Computed values

| Compound | Space group | Functional | Interband ε2 (3 eV) | Interband ε2 (5 eV) |
|---|---|---|---|---|
| YScAgIn | No. 216 | r2SCAN | 12 | 8.7 |
| ZrTa2B4 | Immm | r2SCAN | 15 | 11 |